Computed values

r²SCAN run on V-Mn-Ga compound V₃Mn₄Ga [#166] (remark: doubtful) finished: volume = 13.6 A^3/atom
r²SCAN run on rocksaline WMgN₂ finished: heat of formation = -1.11 eV per atom